First-principles data

- ZnZrTa (Cmme): DFT-r2SCAN (remark: doubtful) lowest optical phonon at the zone centre (negative if imaginary) 48.63 cm⁻¹
- wurtzite ZnS (P6_3mc), +2.25% shear deformation between [0001] and [11-20]: DFT-PBEsol energy relative to the unstrained cell 0.864 meV/atom, shear stress 0.638 GPa
- PbN3Cl (P2_1/m), +2.4% [001] uniaxial strain, lateral dimensions fixed: SG4 mean electronic relative permittivity 5.201, long-wavelength refractive index (mean over directions) 2.281
- MnFe2ZnN (P4/mmm), biaxial ε_∥ = +2%, (110) plane: DFT-PBEsol (remark: without LO-TO splitting) highest zone-center phonon frequency 572 cm-1
- SrYGa (P4/nmm): DFT-PBEsol (remark: doubtful) resistivity from phonons at 300 K (in the basal plane) 74.40 μΩ cm, resistivity from phonons at 300 K (along c) 113.5 μΩ cm, electron-phonon coupling constant λ 0.291, electrons' mean free path at 300 K 5.591 nm
- TaNb4Mo (Cmmm), -2% uniaxial strain parallel to [100]: PET-OMAD-S (machine-learned potential) volume 17.0 Å³/atom
- CaNiCuSi2 (I-4m2): DFT (LDA) formation energy -0.59 eV/atom
- Sn2SiGe3 (P3m1): DFT-HSE06 (remark: without LO-TO splitting) highest zone-center phonon frequency 359 cm-1
- InGa3P4 (P3m1), biaxial ε_∥ = -2.4%, (10-10) plane: DFT-r2SCAN (remark: doubtful) static dielectric constant 11.2
- NaGdSe2 (R-3m), biaxial ε_∥ = -0.8%, (0001) plane: DFT-PBEsol net magnetic moment 1.75 μB/atom
- Na2Mg2Si2O7 (P-31m): MACE-MPA-0 (machine-learned potential) formation energy -2.70 eV/atom
- TiMnRhGe (F-43m): PET-OMat-S (machine-learned potential) formation energy -0.59 eV/atom